DFT results

Task: estimate the harmonic transition-state theory on RPBE//rev-vdW-DF2 result for the dissociation of adsorbed SiHCl into adsorbed SiCl and H on Mo(321).
Answer: log10 of the forward rate constant in s⁻¹ (200 °C) 13.0, log10 of the forward rate constant in s⁻¹ (300 °C) 13.1, log10 of the forward rate constant in s⁻¹ (400 °C) 13.1 and log10 of the backward rate constant in s⁻¹ (300 °C, per site at unit coverages) 7.9